Formula	Symmetry	Method	Volume-normalized absorption cross section of a small nanosphere in water (400–700 nm) [μm²/μm³]	Volume-normalized absorption cross section of a small nanosphere in water (700–1350 nm) [μm²/μm³]
NbRhIrIn	I-4m2	r2SCAN meta-GGA	7.6	3.7
LaZr$_{4}$Zn$_{5}$	P4/mmm	r2SCAN meta-GGA	13	4.7
ZrPtSi$_{3}$	P2/m	r2SCAN meta-GGA	12	4.8
Mo$_{2}$CoB$_{2}$	Immm	r2SCAN meta-GGA	11	3.8
palladium ditelluride	Cmc2$_{1}$	r²SCAN+rVV10	15	4.0
YSc$_{2}$Zn$_{2}$	Cmcm	r2SCAN meta-GGA	18	6.9
Sn$_{2}$SbSe$_{6}$	C2/m	r²SCAN+rVV10	4.5	4.6
SrIrBN	P4/nmm	r2SCAN meta-GGA	37	4.8